DFT results

## Ca3Au7Si4 (No. 12)
DFT (r2SCAN) results
E_f: -0.5 eV per atom